DFT results

compound & space group & system & functional & remark & result \\
\hline
low-density amorphous structure of InGaZnO$_4$ at 4.75 grams per cubic centimetre & - & O atom (bonded to 2 In, 1 Ga and 1 Zn; 3.04 Å from the defect) at interstitial H (charge -1; as H on metal; nearest metals Ga at 1.7 Å, In at 2.0 Å, In at 2.4 Å, In at 3.2 Å and Ga at 3.4 Å) & HSE06 on r2SCAN geometries & such values missed their lab check; a learned potential made the glass; usually not the lowest form at this charge; the sign means little, as η is near 1 & quadrupole coupling C_Q of ¹⁷O -2.70 MHz \\
cubic Cu (copper) & #225 & in biaxial tension in (100), equal strains in the plane, free along its normal & RPBE & - & mean in-plane true stress (at 0.8% biaxial strain) 0.83 GPa; mean in-plane true stress (at 2% biaxial strain) 1.81 GPa; mean in-plane true stress (at 4% biaxial strain) 2.77 GPa; mean in-plane true stress (at 5% biaxial strain) 2.94 GPa; mean in-plane true stress (at 6% biaxial strain) 2.89 GPa; mean in-plane true stress (at 8% biaxial strain) 2.30 GPa \\
Mo(110), with half a layer of O in threefold hollows (2×1) & - & O atom (bonded to S, and to Mo of the surface) of intact adsorbed MeSO3H, coverage 0.89 per nm² & PBEsol ΔSCF on r2SCAN+rVV10 geometries & not checked against measurements; at best metastable, as a reacted form is lower & core-level O 1s binding-energy shift (relative to O bonded to S in gaseous MeSO3H, after adding the adsorbate-free surface's work function) -1.14 eV \\
NH$_2$-terminated α-cristobalite SiO$_2$(101) (4.9 NH$_2$/nm²) & - & reaction N-H* + SiMe3(NMe2) → N-SiMe3* + HNMe2 (SiMe3(NMe2) = (dimethylamino)trimethylsilane), 1.63 nm² cell & r2SCAN+rVV10 & the slab has a lower form; the surface is metastable, as it has a lower form & Bader charge of the reacting H atom at the transition state 0.51 e; Bader charge of the reacting Si atom at the transition state 2.95 e \\